{"formula": "V2Pt (101)", "sg": "I4/mmm", "case": "t_film = 12.9 Å", "xc": "MEAM (force field)", "surface energy [J/m²]": 2.56}
{"formula": "CoB2O4", "sg": "C2/c", "case": "Sb substituting for Co, 25% Sb", "xc": "hybrid DFT (HSE06)", "remark": "not the ground state", "computed widest gap near the Fermi level [eV]": 1.527, "computed gap between filled and empty levels [eV]": 1.527, "net spin moment of the cell [μB]": 8, "largest spin moment on one atom [μB]": 2.535}
{"formula": "MgAu3Cu", "sg": "C2/c", "case": "substitutional Li on the Mg site (LiMg), site fraction 1/6", "xc": "hybrid DFT (HSE06)", "substitution energy [eV]": 0.25}
{"formula": "AgNi2GaF8", "sg": "Cmmm", "case": "neutral F vacancy (VF) (2-fold site), supercell size: 24 atoms", "xc": "DFT (r2SCAN)", "net spin moment of the cell [μB]": 7, "largest spin moment on one atom [μB]": 1.769}